Calculated properties

crystal & symmetry & system & functional & remark & result \\
\hline
ordered Ge1.5Si1.5N4 & R3 & neutral N vacancy (next to 2 Ge and 1 Si), supercell of 28 atoms & PBE & - & net μ_spin per cell 1 μ_B; maximum atom-resolved spin moment 0.121 μ_B \\
NbTaLi2O6 & R3 & neutral Ta vacancy, supercell of 40 atoms & PW91 & - & net μ_spin per cell 5 μ_B; maximum atom-resolved spin moment 0.925 μ_B \\
Bi2LuO4Cl & P4/mmm & neutral Cl vacancy, supercell of 32 atoms & PBE & doubtful & net μ_spin per cell 0.109 μ_B; maximum atom-resolved spin moment 0.002 μ_B \\
ordered KBr0.5Cl0.5 & P4/mmm & neutral Li in an interstitial position, supercell of 32 atoms & WC & doubtful: the moment doesn't fit the electron count, so bands are partly filled on this k-mesh & net μ_spin per cell 0.750 μ_B; maximum atom-resolved spin moment 0.040 μ_B \\
GeSi2O6 & C2 & neutral Ge vacancy, supercell of 36 atoms & r2SCAN+rVV10 & - & net μ_spin per cell 4 μ_B; maximum atom-resolved spin moment 0.689 μ_B \\
ordered GaSb0.25P0.75 & P-43m & Se-for-P substitution, 1/12 substitution & PBE & doubtful & net μ_spin per cell 0.328 μ_B; maximum atom-resolved spin moment 0.009 μ_B \\
Al2YInN4 & P-42m & C-for-N substitution, doped with 6.25% carbon & PBEsol & - & net μ_spin per cell 1 μ_B; maximum atom-resolved spin moment 0.444 μ_B \\
Na2TeO & P31m & N substituting for O (next to 3 Na and 1 Te), 16.7% N & PBE & doubtful: the moment doesn't fit the electron count, so bands are partly filled on this k-mesh & net μ_spin per cell 1.101 μ_B; maximum atom-resolved spin moment 0.457 μ_B \\
cubic In2ZnS4 & - & neutral Zn on the In site, supercell of 28 atoms & PBE & - & net μ_spin per cell 0.962 μ_B; maximum atom-resolved spin moment 0.076 μ_B \\
ordered BiTe0.5Se0.5 & P3m1 & Cl-for-Te substitution (site 3 of 3), 1/9 substitution & PBEsol+D3(BJ) & doubtful & net μ_spin per cell 0.091 μ_B; maximum atom-resolved spin moment 0.009 μ_B \\
Ni & - & substitutional Ru, 1/27 substitution & PBE & doubtful & net μ_spin per cell 17.8 μ_B \\
θ-Al2O3 & C2/m & neutral Al vacancy (6-fold site), supercell of 30 atoms & PBE & - & net μ_spin per cell 3 μ_B; maximum atom-resolved spin moment 0.418 μ_B \\
Ti2SrBaO6 & R3m & neutral Ti vacancy (site 1 of 2), supercell of 30 atoms & PBEsol & - & net μ_spin per cell 3.999 μ_B; maximum atom-resolved spin moment 0.554 μ_B \\
Rb3Cr2Cl9 & P63/mmc & neutral Cl vacancy (5-fold site), 28-atom cell & PBEsol & - & net μ_spin per cell 13 μ_B; maximum atom-resolved spin moment 3.154 μ_B \\
SnSi7C8 & Cm & In substituting for Si (site 5 of 7), 1 in 14 & LDA & doubtful & net μ_spin per cell 0.000 μ_B; maximum atom-resolved spin moment 0.000 μ_B \\
α-MoCl3 & - & neutral Mo vacancy, supercell of 32 atoms & rVV10 & - & net μ_spin per cell 0.000 μ_B; maximum atom-resolved spin moment 1.354 μ_B \\
ordered Hf0.25Ti0.75O2 & P-4m2 & Nb-for-Ti substitution (site 2 of 2), doped with 16.7% niobium & r²SCAN & doubtful & net μ_spin per cell 0.375 μ_B; maximum atom-resolved spin moment 0.141 μ_B \\
rhombohedral CrCl3 & R-3 & neutral Cr vacancy, supercell of 32 atoms & LDA & doubtful & net μ_spin per cell 0.374 μ_B; maximum atom-resolved spin moment 2.731 μ_B \\
GaAlO3 & R32 & Zn substituting for Al, 1 in 8 & r²SCAN & - & net μ_spin per cell 1 μ_B; maximum atom-resolved spin moment 0.131 μ_B \\
PbAg2O2 & C2/c & N-for-O substitution, doped with 12.5% nitrogen & PBE & doubtful: the moment doesn't fit the electron count, so bands are partly filled on this k-mesh & net μ_spin per cell 0.779 μ_B; maximum atom-resolved spin moment 0.252 μ_B \\
SnSi5C6 & P3m1 & neutral Si vacancy (site 2 of 5), supercell of 48 atoms & r²SCAN & doubtful: the moment doesn't fit the electron count, so bands are partly filled on this k-mesh & net μ_spin per cell 1.121 μ_B; maximum atom-resolved spin moment 0.373 μ_B \\
Ge3N4 & I-43d & neutral Ge vacancy, supercell of 28 atoms & RPBE & - & net μ_spin per cell 4.001 μ_B; maximum atom-resolved spin moment 0.485 μ_B \\
AlBN2 & Pmc21 & Pb-for-Al substitution, 1/8 substitution & PBEsol & - & net μ_spin per cell 0.991 μ_B; maximum atom-resolved spin moment 0.172 μ_B \\
ZrTi3O8 & C222 & neutral O vacancy (site 3 of 3), 36-atom cell & PBE & doubtful: the moment doesn't fit the electron count, so bands are partly filled on this k-mesh & net μ_spin per cell 1.472 μ_B; maximum atom-resolved spin moment 0.169 μ_B \\
LaH2F & P6/mmm & neutral F vacancy, supercell of 32 atoms & PBEsol & - & net μ_spin per cell 1 μ_B; maximum atom-resolved spin moment 0.045 μ_B \\
In2Li2SeS3 & C2 & P-for-S substitution (site 2 of 2), doped with 16.7% phosphorus & r2SCAN+D4 & - & net μ_spin per cell 1 μ_B; maximum atom-resolved spin moment 0.445 μ_B \\
In4Al4As3Sb5 & Cm & neutral In-on-Sb antisite (site 3 of 5), 48-atom cell & PBEsol & doubtful: the moment doesn't fit the electron count, so bands are partly filled on this k-mesh & net μ_spin per cell 1.042 μ_B; maximum atom-resolved spin moment 0.075 μ_B \\
orthorhombic MgLiN & - & neutral Li vacancy, supercell of 24 atoms & PBEsol & doubtful: the moment doesn't fit the electron count, so bands are partly filled on this k-mesh & net μ_spin per cell 0.862 μ_B; maximum atom-resolved spin moment 0.104 μ_B \\
LiH2N & Fddd & Si-for-N substitution, doped with 12.5% silicon & PBEsol+D3(BJ) & - & net μ_spin per cell 1 μ_B; maximum atom-resolved spin moment 0.243 μ_B \\
ordered Ge0.5Si0.5O2 & C2 & P-for-O substitution (site 2 of 5), 1/24 substitution & revTPSS & - & net μ_spin per cell 1 μ_B; maximum atom-resolved spin moment 0.387 μ_B \\
Cs2FI & P4/mbm & S-for-I substitution, 1/8 substitution & PBEsol & - & net μ_spin per cell 1 μ_B; maximum atom-resolved spin moment 0.767 μ_B \\
cubic TiSrO3 & - & Nb-for-Ti substitution, 1/8 substitution & LAK & doubtful & net μ_spin per cell 0.010 μ_B; maximum atom-resolved spin moment 0.003 μ_B \\